First-principles data

formula	symmetry	theory	remark	energy of formation [eV per atom]
Al₄Fe₆HfMn	C2/m, no. 12	PBEsol	-	-0.27
As₃CuZr₂	P4̄m2, no. 115	r2SCAN+SOC	-	-0.82
O₄SnZr	Cmmm, no. 65	r2SCAN	-	-2.81
PdZn₅	P6̄2m, no. 189	r2SCAN+D3(BJ)-ATM	-	-0.25
CdPbSeTe	P3m1	LDA	doubtful: it includes the strain energy of another functional's geometry	-0.26
CdS₃Zn₂	P31m, no. 157	r2SCAN	-	-0.92
Al₂O₈PSb	Cmmm, no. 65	PBEsol	-	-2.27
CsNdO₂	R3̄m, no. 166	PBEsol	-	-2.61